| formula | space group | system | method | remark | result |
|---|---|---|---|---|---|
| AlB2N2P | P3m1 | - | PBE | - | hole eff. mass (directional harmonic avg.) 0.380 m_e; Voigt–Reuss–Hill shear modulus 127.4 GPa; Hill-averaged Young's modulus 316.3 GPa; elastic stiffness coefficient c11 357.6 GPa; elastic stiffness coefficient c12 159.8 GPa |
| Li3ScAs2Mo2O14 | P-1 | constrained to the Li3AlAs2Mo2O14 lattice | PBE | doubtful | hole eff. mass (directional harmonic avg.) 3.791 m_e |